Calculated properties

Compound, Symmetry, Case, Method, Remark, Result, experiment
CsZnInCl₆, P312, -, optPBE-vdW, -, lowest optical phonon frequency at Γ (imaginary shown as negative) 45.88 cm-1, -
V₃Ag₂, I4/mmm, -, r²SCAN, -, bulk modulus 143 GPa, -
Fe₂AsO, Imma, -, PBEsol+DMFT, -, computed band-gap energy 0.0 eV, -
Ti4Ni2Si3Ge, Amm2, -, WC, -, DOS within ~0.2 eV of E_F 0.600 states/eV per atom, -
Cr₂Ga, I4/mcm, -, PBEsol, -, "crystal density 7.563 g/cc; average nearest-neighbour interatomic distance 2.152 Å; unit cell dimension a 5.654 Å; length of lattice vector c 4.772 Å; ⟨d_NN⟩ (Ga site, 10-fold coordination) 2.498 Å", -
MgBeZn4S6, Cm, -, PBEsol, -, computed band-gap energy 2.6 eV, -
Ge₂H₂Cl₄, P2₁/c, -, HISS, doubtful, hole effective mass m_h* harmonically averaged over directions 6.701 m₀, -
C₂₈H₁₅N₅, P1̄, under 1.5 GPa, SOGGA11, -, computed band-gap energy 0.0 eV, -
NbMoW₄CN₅, Pm, -, MACE-MPA-0 (machine-learned potential), -, E_form -0.4 eV per atom, -
Ruddlesden-Popper Ba₂ZrO₄, -, +2% axial strain in the [001] direction, WC, -, optical absorption threshold at 10 per micron 4.143 eV; reflectance R at λ = 589 nm 14.87 %; real part of the complex refractive index at 589 nm 2.255; Im(ñ) at 589 nm 0.000; real part of the complex refractive index at 193 nm 2.154; Im(ñ) at 193 nm 1.071, -
Co₂Ni₃Pt₅Cu₆, P1, "ordering with P1 symmetry, 59% of pairs unlike", PBEsol, -, E_form 0.0 eV per atom, -
Hf₂MnSe₄, C2/m, -, r²SCAN, -, cell volume per atom 22 Å3/atom, -
C₆H₂Br₂N₂O, P2₁2₁2₁, -, r2SCAN+D3(BJ), -, conduction-band effective mass 4.10 m₀, -
CsAgPtF₆, P312, at the lattice parameters of RbAgPtF₆, DD-r2SCANH, -, computed band-gap energy 6.4 eV, -
Pb₂Ti₂O₅, P4/mmm, -, HSE12s, -, C33 80.19 GPa; C44 24.59 GPa; Poisson's ratio from the Hill-averaged bulk and shear moduli 0.302; longitudinal sound speed in the polycrystalline material 4.674 km s⁻¹; aggregate shear-wave velocity V_S 2.488 km s⁻¹; θ_D^el 345.1 K, -
AgF, -, isolated sheet, PBEsol, -, mean 2D Young's modulus 17.67 N/m, -
MgCrGaO₄, Imma, -, PBEsol, not the ground state, magnetic moment 0.4 μ_B/atom, -
MoW₂S₄Se₂, P3̄m1, -, rev-vdW-DF2, -, cell volume per atom 19 Å3/atom, -
β-Ge₃N₄, P6₃/m, under biaxial strain of +3% in the (112̄0) plane, HSE06, -, computed smallest direct gap 3.432 eV; hole effective mass m_h* harmonically averaged over directions 1.403 m₀; ΔE vs. the undeformed cell 24.42 meV atom⁻¹; average of the two in-plane principal stresses (tension taken as positive) 10.46 GPa, -
Fe₂Ni₉As, P4/mmm, -, PBEsol+DMFT, -, max. long-lived d moment (PM state) 2.546 Bohr magnetons; max. instantaneous d moment 2.762 Bohr magnetons, -
Ag₂CdSnSe₃Te, Cm, -, r²SCAN, -, lowest optical phonon frequency at Γ (imaginary shown as negative) 26.74 cm-1, -
Cd₅Hg₃S₇Te, Cm, -, r²SCAN, -, conduction-band effective mass 0.09 m₀, -
SrO, P6₃/mmc, under biaxial strain of +1% in the (112̄0) plane, r²SCAN, -, optical absorption threshold at 10 per micron 4.198 eV; reflectance R at λ = 589 nm 10.74 %; real part of the complex refractive index at 589 nm 1.975; Im(ñ) at 589 nm 0.000; real part of the complex refractive index at 193 nm 1.757; Im(ñ) at 193 nm 0.862, "unstrained SrO (Fm-3m): refractive index 1.87 (at 589.3 nm, 293 K)"
Sc₂CuIn₃, P3m1, -, HSE06, -, DOS within ~0.2 eV of E_F 0.176 states/eV per atom; G_VRH 45.65 GPa; isotropic Young's modulus in the Voigt–Reuss–Hill (VRH) scheme 113.3 GPa; C11 143.1 GPa; C12 60.96 GPa; C13 37.72 GPa, -
Pb₂Zn₃Se₃Te₂, R3m, under 1 GPa, MACE-MPA-0 (machine-learned potential), -, cell volume per atom 31 Å3/atom, -
MnCoPd2Ni2, P2/m, -, PBEsol, -, lowest optical phonon frequency at Γ (imaginary shown as negative) 68.01 cm-1, -
Mg₃Zn₂CdS₃Se₃, Cm, -, r²SCAN, -, cell volume per atom 24 Å3/atom, -
GeF₄, I4̄3m, -, HSE06+BSE, -, median photon energy of the optical transitions 12.68 eV, -
MnCoNi2Al4, P4/mmm, -, r2SCAN-L, doubtful: it includes the strain energy of another functional's geometry, E_form -0.5 eV per atom, -
Rb₂TeBr₂Cl₂I₂, C2/m, -, HSE06, doubtful, conduction-band effective mass 0.64 m₀, -
Mg₂AgO₆I, R3, "ordering with R3 symmetry, 62% of pairs unlike", r²SCAN, -, E_form -1.4 eV per atom, -
Pt₂PdTeSe₅, Cm, -, HSE06, -, computed band-gap energy 0.0 eV, -